Calculated properties

Formula & Space group & System & Functional & Remark & Energy measured from that of the R3 ordering with an unlike-pair fraction of 100% [meV/atom] \\
\hline
KYIn$_2$Cl$_6$ & R3, No. 146 & R3 ordering, 60% unlike pairs & WC & doubtful: it includes the strain energy of another functional's geometry & 2.390 \\
NaLiTa$_2$O$_6$ & R3, No. 146 & R3 ordering, 23% unlike pairs & SG4 & - & 198.0 \\
Mg$_2$RuFeO$_6$ & R3, No. 146 & R3 ordering, 77% unlike pairs & HSE06 & doubtful: it includes the strain energy of another functional's geometry & -153.0 \\
ZnAl$_2$SnO$_6$ & R3, No. 146 & R3 ordering, 23% unlike pairs & SevenNet-l3i5 (machine-learned potential) & - & 28.20 \\
Mg$_2$YAsO$_6$ & R3, No. 146 & R3 ordering, 54% unlike pairs & mBEEF & - & -28.19 \\